DFT results

DFT-r2SCAN gives the (10-11) surface of Au3Cu in P63/mmc (10.1 Å film) an E_surf of 1.06 J m⁻².
SevenNet-0 (machine-learned potential) predicts that a (001) slab of Pt5Ni7 in No. 12 (5.5-Å-thick slab) has an E_surf of 2.36 J m⁻².
DFT (LDA) gives a (11-20) slab of KScSe2 in No. 164 (13.7-Å-thick slab) (remark: doubtful: it includes the strain energy of another functional's geometry) an E_surf of 0.64 J m⁻².
PET-OMat-S (machine-learned potential) predicts that a (010) slab of SiGe2N4 in No. 11 (6.0-Å-thick slab) has an E_surf of 2.08 J m⁻².
DFT-r2SCAN predicts that the (110) surface of PtNi2CuAl2 in P4mm (8.2 Å film) has an E_surf of 1.67 J m⁻².
DFT-r2SCAN predicts that a (10-10) slab of La2Cu3Al in No. 194 (4.8-Å-thick slab) has an E_surf of 0.97 J m⁻².
DFT-PBEsol predicts that a (11-20) slab of PdAuNiSn2 in No. 156 (4.4-Å-thick slab) has an E_surf of 0.90 J m⁻².
DFT-HSE06 gives the (100) surface of LaPtRhGe2 in P4/nmm (6.4 Å film) (remark: doubtful: it includes the strain energy of another functional's geometry) an E_surf of 1.42 J m⁻².
DFT-r2SCAN predicts that a (0001) slab of InSn3 in No. 194 (10.9-Å-thick slab) has an E_surf of 0.31 J m⁻².
DFT-HSE06 gives a (010) slab of dicopper tin trisulfide in No. 44 (5.7-Å-thick slab) (remark: doubtful: it includes the strain energy of another functional's geometry) an E_surf of 0.26 J m⁻².
SevenNet-0+D3(BJ) (machine-learned potential) predicts that the (110) surface of Bi2Si2O7 in C2/m (5.6 Å film) has an E_surf of 0.85 J m⁻².
PET-OMAD-S (machine-learned potential) gives a (001) slab of AgInBi in No. 71 (11.7-Å-thick slab) an E_surf of 0.73 J m⁻².
r²SCAN+SOC predicts that a (010) slab of Sr2Au3Ag in No. 8 (4.7-Å-thick slab) (remark: doubtful: it includes the strain energy of another functional's geometry) has an E_surf of 0.89 J m⁻².
SevenNet-l3i5 (machine-learned potential) gives a (10-11) slab of hexagonal Ti3Sn (10.3-Å-thick slab) an E_surf of 1.40 J m⁻².
DFT-PBEsol predicts that a (110) slab of MgMnRhPt in No. 216 (8.6-Å-thick slab) has an E_surf of 1.83 J m⁻².
r²SCAN+SOC gives a (11-20) slab of BaGa5 in No. 191 (9.1-Å-thick slab) (remark: doubtful: it includes the strain energy of another functional's geometry) an E_surf of 0.55 J m⁻².
DFT-HSE06 gives a (100) slab of SrFeB in No. 129 (9.2-Å-thick slab) (remark: doubtful: it includes the strain energy of another functional's geometry) an E_surf of 1.20 J m⁻².
HISS+SOC gives a (100) slab of Mg2HgZnS4 in No. 121 (14.2-Å-thick slab) (remark: doubtful: it includes the strain energy of another functional's geometry) an E_surf of 1.07 J m⁻².
HSEsol gives a (110) slab of Nb2Mo2CN3 in No. 10 (10.2-Å-thick slab) (remark: doubtful: it includes the strain energy of another functional's geometry) an E_surf of 2.84 J m⁻².
DFT-PBEsol gives a (001) slab of K2Na2ThO4 in No. 12 (14.2-Å-thick slab) an E_surf of 0.30 J m⁻².
DFT-PBEsol gives a (11-20) slab of BaPtBi in No. 194 (9.4-Å-thick slab) an E_surf of 0.69 J m⁻².
DFT-HSE06 predicts that the (11-20) surface of La2LuScO6 in P-6m2 (7.5 Å film) has an E_surf of 0.97 J m⁻².
SevenNet-l3i5 (machine-learned potential) gives a (101) slab of terbium oxytelluride in No. 139 (7.4-Å-thick slab) an E_surf of 0.79 J m⁻².
EAM (force field) gives the (10-11) surface of FeCo4 in P-3m1 (8.5 Å film) an E_surf of 2.12 J m⁻².
DFT-r2SCAN predicts that a (010) slab of InAl2NAs2 in No. 8 (5.6-Å-thick slab) has an E_surf of 0.73 J m⁻².
vdW-DF3-opt2 gives a (001) slab of pyrite-type iron ditelluride in No. 205 (15.4-Å-thick slab) (remark: doubtful: it includes the strain energy of another functional's geometry) an E_surf of 0.98 J m⁻².
PET-OMAD-S (machine-learned potential) predicts that a (110) slab of CaY2Cu in No. 123 (12.4-Å-thick slab) has an E_surf of 0.75 J m⁻².
optB88-vdW predicts that the (110) surface of CsAuC2 in P4/mmm (6.7 Å film) (remark: doubtful: it includes the strain energy of another functional's geometry) has an E_surf of 0.22 J m⁻².
PET-MAD-S 1.6 (machine-learned potential) gives a (010) slab of CaMg5Pt6 in No. 65 (19.1-Å-thick slab) an E_surf of 1.48 J m⁻².
PET-OMat-S (machine-learned potential) gives a (0001) slab of Cu2Sn3 in No. 167 (7.9-Å-thick slab) an E_surf of 0.79 J m⁻².
DFT-r2SCAN predicts that the (001) surface of BaBiBO4 in C2/m (12.8 Å film) has an E_surf of 0.26 J m⁻².
SevenNet-0 (machine-learned potential) predicts that a (100) slab of BaPtNiAl5 in No. 44 (10.3-Å-thick slab) has an E_surf of 0.83 J m⁻².